crystal	symmetry	theory	lowest zone-centre optic mode frequency (negative when imaginary) [cm-1]
orthorhombic Rh$_2$GeAs	#26	MACE-MPA-0 (machine-learned potential)	72.35
tetragonal VMo$_5$Ge$_2$	#115	MACE-MPA-0 (machine-learned potential)	113.4